α-cristobalite SiO2(101) with 4.9 single silanols per nm², after adding 2.5 HCl per nm², one impact of a neutral 25 eV Ar atom, incident along the normal, on a line that passes 1.64 Å from O 0.3 Å below the top and 1.97 Å from H at the top, slab at 0 K, at the moment of the greatest force on the projectile
functional: RPBE on r2SCAN geometries
remark: not checked against measurements; one trajectory, not a mean
PE vs. resting slab + distant projectile: 14.22 eV